First-principles data

crystal & system & functional & remark & result \\
\hline
non-crystalline InGaZnO$_4$ formed by cooling at 3 kelvin per picosecond & Zn atom (bonded to 4 O; 2.71 Å from the defect) at interstitial H (charge +1; as a hydroxyl; nearest metals Ga at 2.4 Å, In at 2.6 Å, Zn at 2.7 Å, Zn at 2.7 Å and Ga at 2.9 Å) & r2SCAN & such values missed their lab check; a learned potential made the glass & ⁶⁷Zn quadrupolar coupling constant C_Q 16.2 MHz; quadrupolar asymmetry parameter η$_Q$ 0.81 \\
methylated amorphous SiO$_2$ with 2.8 Si-CH$_3$/nm² and 1.4 OH/nm² (model of SiOCH) & tetrakis(dimethylamido)molybdenum adsorbed, lateral cell area: 1.45 nm² & transition-state theory on r²SCAN+rVV10 & not checked against measurements; one patch of a glass that a learned potential made; the slab may have a lower form & molecular desorption activation energy from the local Arrhenius slope at 250 °C 0.84 eV; log10(A$_{des}$ / s⁻¹) for molecular desorption at 250 °C 18.5; log10 of the molecular desorption rate constant in s⁻¹ at 150 °C 8.5; log10 of the molecular desorption rate constant in s⁻¹ at 250 °C 10.4; log10 of the molecular desorption rate constant in s⁻¹ at 350 °C 11.7; log10 of the molecular desorption rate constant in s⁻¹ at 450 °C 12.6 \\